Calculated properties

compound  system  functional  remark  result
hydroxylated α-cristobalite SiO2(101) with 4.9 single silanols per nm²  reaction O-SiH(NMe2)2* + O3 → O-SiH(NMe2)(NMeCH2-OOOH)* (oxidant's insertion; following O-H* + SiH(NMe2)3 → O-SiH(NMe2)2* + HNMe2; the grafted Si is bonded to one O of the surface), 1.63 nm² supercell  r2SCAN+rVV10  the saddle covers only a later part of the step; the saddle may be that of another motion  zero-point vibrational correction to E_a, from the start of the path 0.01 eV; ZPE(TS) − ZPE(separated reactants) 0.07 eV
clean Si(001)-2×1  reaction SiH3CH3(g) → SiH3* + CH3* (dissociative adsorption; the two halves go to the two atoms of one dimer) at whichever two nearby dimer atoms give the lowest path (bare Si and bare Si), 2.36 nm² cell  r2SCAN+rVV10  -  ΔZPE‡ (transition state minus adsorbed state) -0.03 eV; ZPE(TS) − ZPE(separated reactants) 0.00 eV; ZPE(adsorbed state before reaction) − ZPE(separated reactants) 0.03 eV; zero-point vibrational contribution to the energy of reaction, with the separated reactants as the zero of energy and the product as the final state 0.03 eV
Cl-covered Si(001)-2×1  reaction GeH4(g) + Cl* → H* + GeH3Cl(g) (exchange with a surface group; the two bonds swap partners) at a surface Ge atom next to Ge, 2.36 nm² cell  r2SCAN+rVV10  -  ΔZPE‡ (transition state minus adsorbed state) -0.01 eV; ZPE(TS) − ZPE(separated reactants) 0.01 eV; ZPE(adsorbed state before reaction) − ZPE(separated reactants) 0.02 eV; zero-point energy correction to the reaction energy from the separated reactants to the separated products 0.03 eV